Simulation summary

formula; system; functional; remark; result
isolated slab with 7 metal-atom layers built from bulk P21/c HfO2 in the (100) orientation; zero adsorbate coverage; r²SCAN+rVV10; not checked against measurements; "ECoN in cation layer 1 (numbered from the side with the higher vacuum level) 5.3; ECoN in cation layer 2 (numbered from the side with the higher vacuum level) 6.7; ECoN in cation layer 3 (numbered from the side with the higher vacuum level) 6.8; ECoN in cation layer 4 (numbered from the side with the higher vacuum level) 6.8; ECoN in cation layer 5 (numbered from the side with the higher vacuum level) 6.8; ECoN in cation layer 6 (numbered from the side with the higher vacuum level) 6.8"
isolated slab with 8 metal-atom layers built from bulk P21/c Hf0.5Zr0.5O2 in the (-101) orientation; alternating Hf and Zr planes, bare surfaces; r²SCAN+rVV10; not checked against measurements; "ECoN in cation layer 1 from the surface (mean of both sides) 4.8; ECoN in cation layer 2 from the surface (mean of both sides) 6.8; ECoN in cation layer 3 from the surface (mean of both sides) 6.9; ECoN in cation layer 4 from the surface (mean of both sides) 6.8"
free-standing ZrO2 slab (parent phase: tetragonal P42/nmc, orientation: (101), cation layers: 2); top and bottom surfaces each with 4 H2O added per 45 Å², Miller indices of the 3.6 × 3.6 × 5.2 Å cell; r²SCAN+rVV10; not checked against measurements; ECoN in cation layer 1 from the surface (mean of both sides) 5.9